GW (G₀W₀@r2SCAN) predicts that Cd4HgSTe4 (R3m, #160) has a computed band gap of 0.7 eV.
DD-RSH-CAM gives C2H8ZnN2O4Te2 (P21/c, #14) (under 8 GPa) a computed band gap of 3.8 eV.